Q: What does r2SCAN + spin-orbit coupling give for HfOs [Pm-3m] (r2SCAN structure)?
A: The ρ₀λ product (constant mean free path approximation) is 31.0 ×10⁻¹⁶ Ω m².